DFT results

r2SCAN-D4//ωB97X-D3(BJ) predicts that gaseous OsI (name: osmium monoiodide) (remark: not checked against measurements; includes a large, rough spin-orbit shift; not a one-electron transition, so may not be a spectrum's first strong band; probably a little low, as the bonds to iodine come out too short) has a vertical photodetachment energy of the anion of 2.07 eV.